Computed values

interstitial H near the interface of Al2O3 on Si(001) (3.7 Å into the Si from interface 1, the upper (001) face of Si against Al2O3, bonded to 2 Si at charge +1, bonded to 1 Si at charge -1) was studied in DFT (r2SCAN) (remark: one site in one model; its depth differs with its charge; the same calculation in HSE06 missed its lab check), where its trap energy ET − EV for the +1/0 transition, referenced to the Si valence band equals 0.45 eV.
P on Si's site near the interface of SiO2 on Si(001) (model 3) (0.3 Å into the Si from interface 1) was studied in hybrid DFT (HSE06) (remark: one site in one model; one charge is only metastable; this method missed its lab check), where its trap energy ET − EV for the 0/-1 transition, referenced to the Si valence band equals 1.18 eV.
Within HISS, an O vacancy with 2 H atoms added near the interface between Si4O5N2 and Si(001) (0.6 Å into the Si from interface 2) (remark: one site in one model; a nearby site is lower; a lower state of another sort isn't counted; the same calculation in HSE06 missed its lab check) is found to have a trap energy ET − EV for the +2/0 transition, referenced to the Si valence band of 0.00 eV.
Within hybrid DFT (HSE06), the H interstitial near the interfaces of a HfO2/SiO2/Si(001) gate stack (4.8 Å into the amorphous HfO2 from interface 2, the first interface of SiO2 with HfO2, bonded to 1 O at charge +1, bonded to 3 Hf at charge -1) (remark: one site in one model; this method missed its lab check) is found to have a trap energy ET − EV for the +1/-1 transition, referenced to the Si valence band of 0.20 eV, an E_CBM(Si) − ε(+1/-1) of 0.93 eV, a (+1/-1) charge transition level above the a-SiO2 VBM of 3.74 eV, a thermodynamic transition level (+1/-1), energy below the conduction band minimum of amorphous SiO2 of 3.73 eV, a (+1/-1) charge transition level above the a-HfO2 VBM of 3.42 eV and a thermodynamic transition level (+1/-1), energy below the conduction band minimum of amorphous HfO2 of 2.13 eV.
Within hybrid DFT (HSE06), near-interfacial oxygen vacancy in the Si2N2O/Si(001) system (1.9 Å into the amorphous Si2N2O from interface 1, at a site bonded to 2 Si) (remark: one site in one model; a metastable level; this method missed its lab check) is found to have a trap energy ET − EV for the +2/+1 transition, referenced to the Si valence band of 0.49 eV, an E_CBM(Si) − ε(+2/+1) of 0.64 eV, a (+2/+1) charge transition level above the a-Si2N2O VBM of 2.06 eV and a thermodynamic transition level (+2/+1), energy below the conduction band minimum of amorphous Si2N2O of 2.95 eV.
Within HISS, a Si vacancy defect near the (111) Si/Si3N4 interface (0.7 Å into the Si from interface 1, at a site bonded to 1 N + 3 Si) (remark: one site in one model; a metastable level in HSE06; a nearby site is lower; a lower state of another sort isn't counted; the defect moves or rebonds away from this site; includes a wider rearrangement of the stack; the same calculation in HSE06 missed its lab check) is found to have a trap energy ET − EV for the +2/0 transition, referenced to the Si valence band of 0.66 eV.
Within HISS, O interstitial close to the Si(001)/HfO2 interface (0.7 Å into the Si from interface 1, the upper (001) face of Si against HfO2, bonded to 2 Si at charge 0, bonded to 1 Hf + 2 Si at charge -2) (remark: one site in one model; a metastable level in HSE06; not converged with the cell's size; the same calculation in HSE06 missed its lab check) is found to have a trap energy ET − EV for the -1/-2 transition, referenced to the Si valence band of 0.68 eV.